DFT results

## (0001) Cu₃VSeS₃ surface [No. 160], terminated by 3 Cu over SeS₃, from the bulk band edges
HSE06 results
ionization potential: 6.60 eV

## (112) bismuth tetrathiophosphate surface [No. 73], terminated by S over S, half a plane of S and 2 S, from the bulk band edges
HSE06 results
ionization potential: 6.88 eV

## antarcticite (CaCl₂·6H₂O), (101̄0) surface, terminated by H over ClH₂, from the bulk band edges
HSE06 results
ionization potential: 7.65 eV

## (110) beta-triboron silicide surface, terminated by half a plane of B over Si and 2 B, from the bulk band edges
HSE06 results
ionization potential: 5.56 eV

## (010) ordered Ga₀.₂Al₀.₈P surface [No. 44], terminated by AlP over AlP and GaP, from the bulk band edges
HSE06 results
ionization potential: 6.10 eV

## Sr4Zn3F14 [P-62m], (10-10) surface, ending in F over Sr2ZnF4, from the bulk band edges
HSE06 results
ionization potential: 8.84 eV

## (112̄0) barium fluorogermanate surface [No. 148], terminated by F over F and F, from the bulk band edges
HSE06 results
ionization potential: 10.88 eV

## (211) pyrochlore Y₂Mn₂O₇ surface, terminated by half a plane of YMn over 2 O, from the bulk band edges
HSE06 results
ionization potential: 6.80 eV

## MgAs2 [I4122], (100) surface, ending in As over 2 Mg, from the bulk band edges
r2SCAN results
ionization potential: 5.68 eV

## (103) BaMg₂Sb₂ surface [No. 139], terminated by Mg over Sb, from the bulk band edges
HSE06 results
ionization potential: 3.87 eV

## CaIn2HfO6 [R3], (01-12) surface, ending in 2 O over CaHf, from the bulk band edges
HSE06 results
ionization potential: 6.37 eV

## (110) LaSi₂P₆ surface [No. 36], terminated by P over 2 P, from the bulk band edges
r2SCAN results
ionization potential: 5.09 eV